Computed values

## YZnSn intermetallic [Ima2, orthorhombic]
DFT (PBEsol) results
formation energy: -0.5 eV atom⁻¹

## ordered MgS0.6Se0.4 [I-4m2, tetragonal]
DFT-LDA results
remark: doubtful: it includes the strain energy of another functional's geometry
formation energy: -1.3 eV atom⁻¹

## GaBP2 [R3m, rhombohedral]
PBE+D4 results
formation energy: -0.2 eV atom⁻¹

## Pb2AsTaS6 [C2/m, monoclinic]
DFT (PBE) results
formation energy: -0.4 eV atom⁻¹

## Hf4GaN3 (hafnium gallium nitride) [P6_3/mmc, hexagonal]
DFT (PBE) results
formation energy: -1.6 eV atom⁻¹

## Pb2TiSnO6 (lead titanium tin oxide) [P4mm, tetragonal]
revTPSS results
remark: doubtful: it includes the strain energy of another functional's geometry
formation energy: -1.9 eV atom⁻¹

## Ba2HgO3 [C2/c]
revPBE+D3(BJ) results
remark: doubtful: it includes the strain energy of another functional's geometry
formation energy: -1.8 eV atom⁻¹

## GeWO5 [I4mm, tetragonal]
DFT (PBEsol) results
formation energy: -1.8 eV atom⁻¹

## SrAl2SnO6 (strontium aluminum tin oxide) [Imm2, orthorhombic]
MACE-MPA-0 (machine-learned potential) results
formation energy: -2.6 eV atom⁻¹

## CdGeAs4N2 [P-6m2, hexagonal]
DFT (PBEsol) results
formation energy: 0.5 eV atom⁻¹

## NaAg2SbS4 [I-42m, tetragonal]
SevenNet-l3i5 (machine-learned potential) results
formation energy: -0.3 eV atom⁻¹

## TiSiO4 (titanium orthosilicate) [Cmmm, orthorhombic]
r2SCAN meta-GGA results
formation energy: -3.1 eV atom⁻¹

## ordered Sc0.8Al0.2N [C2/m, monoclinic]
SevenNet-l3i5+D3(BJ) (machine-learned potential) results
formation energy: -1.9 eV atom⁻¹

## In2SbBr [Cm, monoclinic]
r2SCAN+D3(BJ) results
formation energy: -0.4 eV atom⁻¹

## Sn2Pb3Si3 [P3m1]
r2SCAN meta-GGA results
remark: doubtful: it includes the strain energy of another functional's geometry
formation energy: 0.3 eV atom⁻¹

## RuCo2Cu intermetallic [Cm, monoclinic]
DFT (PBE) results
formation energy: 0.2 eV atom⁻¹